Computed values

At the CCSD(T)//ωB97X-D3(BJ) level, dissociative attachment (e + OsH → Os⁻ + H, gas phase) (remark: not checked against measurements) shows a thermochemical threshold energy at 0 K of 1.58 eV. According to optB88-vdW//rev-vdW-DF2, the elementary step CNC(CH3)(O)NC* + * → CNC(CH3)NC* + O* on Rh(111) (remark: not checked against measurements) has a reaction energy (each species adsorbed separately) of -1.39 eV.